r2SCAN meta-GGA predicts that W8TcSi (P4/nmm) has a crystal density of 17.24 g/cm³, a formation energy with respect to competing phases of 23 meV/atom, a cohesive energy E$_{c}$ of 7.55 eV/atom and a N(E$_{F}$) of 0.43 per eV per atom.

r2SCAN+rVV10 predicts that PdHg$_{2}$ (Cmmm) has a crystal density of 14.47 g/cm³, a cohesive energy E$_{c}$ of 2.11 eV/atom and a N(E$_{F}$) of 0.35 per eV per atom.

r2SCAN+rVV10 predicts that chalcopyrite CdSnP$_{2}$ (I$\bar{4}$2d) has a crystal density of 4.82 g/cm³, a formation energy with respect to competing phases of -31 meV/atom and a cohesive energy E$_{c}$ of 3.14 eV/atom. Measurements on CdSnP2 (I-42d) find a density of 4.86 g/cm³ (chalcopyrite, from lattice constants).

r2SCAN+rVV10 predicts that LiAgF$_{4}$ (I4/mcm) has a crystal density of 4.62 g/cm³, a formation energy with respect to competing phases of 28 meV/atom and a cohesive energy E$_{c}$ of 3.26 eV/atom.

r2SCAN+U predicts that AlCrMoO$_{6}$ (P4$_{2}$nm) has a crystal density of 5.02 g/cm³ and a formation energy with respect to competing phases of 33 meV/atom.

r2SCAN meta-GGA gives SrTeI$_{6}$ (R$\bar{3}$) a crystal density of 4.58 g/cm³, a formation energy with respect to competing phases of 68 meV/atom and a cohesive energy E$_{c}$ of 2.21 eV/atom.

revTPSS gives BGaNi3Tb (P6/mmm, no. 191) a crystal density of 9.09 g/cm³ and a N(E$_{F}$) of 0.68 per eV per atom.

r2SCAN meta-GGA predicts that Ni$_{12}$Ge$_{4}$BTe$_{7}$ (R3m) has a crystal density of 7.04 g/cm³, a formation energy with respect to competing phases of 115 meV/atom, a cohesive energy E$_{c}$ of 4.02 eV/atom and a N(E$_{F}$) of 0.46 per eV per atom.

r2SCAN meta-GGA gives L12 Ti$_{3}$Al a crystal density of 4.27 g/cm³ and a N(E$_{F}$) of 0.949 per eV per atom. Experiment gives Ti3Al (P63/mmc) a density of 4.2 g/cm³.

r2SCAN meta-GGA gives Hf$_{4}$GaPb$_{2}$N$_{2}$ (P$\bar{6}$m2) a crystal density of 11.88 g/cm³, a formation energy with respect to competing phases of 100 meV/atom, a cohesive energy E$_{c}$ of 5.79 eV/atom and a N(E$_{F}$) of 0.37 per eV per atom.

r2SCAN+rVV10 gives CsNa$_{2}$TlHfO$_{4}$ (Ima2) a crystal density of 5.90 g/cm³, a formation energy with respect to competing phases of 195 meV/atom and a cohesive energy E$_{c}$ of 4.72 eV/atom.

r2SCAN meta-GGA predicts that MoTc$_{2}$Si (Fm$\bar{3}$m) has a crystal density of 9.55 g/cm³, a formation energy with respect to competing phases of 15 meV/atom, a cohesive energy E$_{c}$ of 6.01 eV/atom and a N(E$_{F}$) of 0.45 per eV per atom.

r2SCAN+rVV10 predicts that PbBiTe$_{3}$ (R3m) has a crystal density of 7.80 g/cm³, a formation energy with respect to competing phases of 96 meV/atom, a cohesive energy E$_{c}$ of 2.87 eV/atom and a N(E$_{F}$) of 0.73 per eV per atom.

r2SCAN+rVV10 predicts that Ba$_{3}$Ge$_{2}$H$_{2}$O$_{6}$ (R$\bar{3}$m) has a crystal density of 5.25 g/cm³, a formation energy with respect to competing phases of 73 meV/atom and a cohesive energy E$_{c}$ of 5.00 eV/atom.

r2SCAN+rVV10 predicts that Cs$_{2}$V$_{3}$Sn$_{2}$Sb$_{3}$ (R$\bar{3}$m) has a crystal density of 6.03 g/cm³, a formation energy with respect to competing phases of 55 meV/atom, a cohesive energy E$_{c}$ of 3.50 eV/atom and a N(E$_{F}$) of 0.24 per eV per atom.

r2SCAN meta-GGA gives Bi2Ti4O11 (C2/c) a crystal density of 6.24 g/cm³, a formation energy with respect to competing phases of -5 meV/atom and a cohesive energy E$_{c}$ of 5.94 eV/atom. Experimentally, it has a density of 6.1 g/cm³ (single crystal, pycnometric).